Simulation summary

Within DFT-HSE06, gallium at the aluminum position in LaAlO3 (space group Imma, orthorhombic) (1 in 12) is found to have a cell parameter a of 5.357 Å, a lattice parameter b of 7.568 Å, a unit-cell parameter c of 5.381 Å, a mean distance between the dopant and its 6 nearest neighbours of 1.953 Å and a relative change in mean atomic volume of 0.729 %. LaPdZn (space group Pnma) was studied in r2SCAN+SOC, where its electronic density of states near the Fermi level (within about 0.4 eV) equals 0.631 states/eV per atom. the Ni2AuCuSn4(10-10) surface (space group P-3m1, trigonal) (10.5 Å film) was studied in GAM, where its electronic density of states near the Fermi level (within about 0.2 eV) equals 0.536 states/eV per atom. Fe substituting for Ge in AgGeSiP3 (space group Cm) (16.7% Fe) was studied in PBEsol+DMFT, where its largest paramagnetic-state d-shell local moment at long times equals 0.932 μB and its max. d-shell μ_inst equals 1.788 μB. Within B1WC, a neutral Kr interstitial in RbMgIrCl6 (space group P312) (27-atom cell) is found to have a theoretical widest gap in the density of states around E_F of 3.611 eV and a theoretical energy gap between occupied and unoccupied states of 3.611 eV. ordered Sn0.5Ge0.0625Si0.4375 (space group P-4, tetragonal) was studied in DFT-HSE06, where its theoretical widest gap in the density of states around E_F equals 0.645 eV and its theoretical energy gap between occupied and unoccupied states equals 0.645 eV. Within DFT (LDA), Pb substituting for Sn in SnHgS2 (space group P-3m1) (1 in 9) (remark: doubtful: it relaxed to a cell whose proportions differ from the given one's by over 8%) is found to have a theoretical energy gap between occupied and unoccupied states of 0.000 eV. the ordered In0.4Al0.6P0.4As0.6(100) surface (space group C2, monoclinic) (9.1 Å film) was studied in TM (remark: doubtful: it includes the strain energy of another functional's geometry), where its surface energy equals 1.04 J/m2. the Sn5Se5S(100) surface (space group C2/m, monoclinic) (6.1 Å film) was studied in DFT-HSE06 (remark: doubtful: it includes the strain energy of another functional's geometry), where its surface energy equals 0.53 J/m2. Within DFT-HSE06, Hf3FeRh2 (space group P4/mmm) is found to have a theoretical energy band gap of 0.00 eV. Within DFT-HSE06, the (101) surface of ThAsS (space group P4/nmm) (10.7 Å film) (remark: doubtful: it includes the strain energy of another functional's geometry) is found to have a surface energy of 0.85 J/m2. Lu substituting for Ba in BaZnP2O7 (space group P-1) (1 in 4) was studied in r2SCAN+D4 (remark: doubtful: it includes the strain energy of another functional's geometry), where its substitution energy E_sub equals 2.58 eV. An ultrathin sheet of ordered W0.5Mo0.5S0.5Se1.5 (space group P21/m, monoclinic) (4 layers) was studied in optB86b-vdW, where its ionisation energy equals 5.01 eV. Within r2SCAN+SOC, the (10-10) surface of Rb2NaIrBr6 (space group P-3m1) (6.4 Å film) is found to have an EA of 2.95 eV. The (111) surface of V (space group Fd-3m) (9.9 Å film) was studied in EAM (force field), where its surface energy equals 2.46 J/m2. Measurements on V (bcc, Im-3m) find a mean surface energy of 2.5 J/m². The (001) surface of Au2Al (space group Pnma) (13.3 Å film) was studied in r2SCAN+SOC, where its work function equals 4.88 eV. Within PET-OMat-S (machine-learned potential), In substituting for Si in Fe2Si (space group P-3m1) (1 in 12) is found to have a substitution energy E_sub of 2.92 eV. Within vdW-DF2, a neutral Al vacancy (6-fold site) in Al2S3 (space group C2/m) (60-atom cell, Al-rich) (remark: doubtful: it includes the strain energy of another functional's geometry) is found to have an E_f of 5.36 eV. the Au3Ag7(100) surface (space group C2/m, monoclinic) (7.9 Å film) was studied in DFT-PBEsol, where its mean distance to the closest neighbouring atom equals 2.790 Å, its film thickness t from the outermost nuclear positions equals 6.779 Å and its shortest interatomic distance d_min equals 2.772 Å. Within MEAM (force field), the TiV5(100) surface (space group Cmmm, orthorhombic) (4.3 Å film) is found to have a surface energy of 2.21 J/m2. Pt substituting for Pd (site 2 of 4) in V2Pd9Ni (space group P4/mmm) (1 in 36) was studied in DFT-r2SCAN, where its cell parameter a equals 3.858 Å, its unit-cell parameter c equals 11.62 Å, its mean distance between the dopant and its 12 nearest neighbours equals 2.746 Å and its relative change in mean atomic volume equals 0.023 %. Within DFT-r2SCAN, arsenic at the carbon position (site 2 of 2) in 4H-SiC (1 in 36) is found to have a substitution energy E_sub of 4.61 eV. Within DFT-HSE06, the Rh5Pt3(110) surface (space group P4/mmm, tetragonal) (9.6 Å film) (remark: doubtful: it includes the strain energy of another functional's geometry) is found to have a surface energy of 2.44 J/m2. Iodine at the tellurium position (site 1 of 4) in ordered Hf0.5Zr0.5TaTe4 (space group P-3m1, trigonal) (1 in 24) was studied in SG4, where its electronic density of states near the Fermi level (within about 0.4 eV) equals 0.499 states/eV per atom.